AgCaF3 (space group Cmmm) by DFT (r2SCAN) (remark: elastically unstable) → ρ 4.18 g/cc
RuLa2 (space group Pnma) by DFT (r2SCAN) → mean Bader effective charge Q_B of La 0.94 e, mean Bader effective charge Q_B of Ru -1.89 e